Computed values

BaRu2O6 (space group Pbam, no. 55), (100) facet, 9.0 Å film by r²SCAN → average DOS within approximately ±0.2 eV of the Fermi level 0.503 states/eV per atom
Co2B (space group I4/mcm, no. 140), (100) facet, 4.9 Å film by HSE → calculated energy band gap 0.00 eV; vs observed: bulk Co2B (I4/mcm): band gap = 0 eV (a metal, no gap)
BeCd4Te5 (space group I-4, no. 82), Au replacing Cd, 1 in 12 by PET-OMat-S+D3(BJ) (machine-learned potential) → energy of substitution 1.05 eV
TiTaMn4 (space group F-43m), Cr substituting for Mn, 1 in 16 by GGA-PBEsol → average DOS within approximately ±0.4 eV of the Fermi level 1.349 states/eV per atom, spin polarization ratio near the Fermi energy 8.02 %, net spin magnetization integrated over the cell 7.841 Bohr magnetons, maximum atom-resolved spin moment 0.622 Bohr magnetons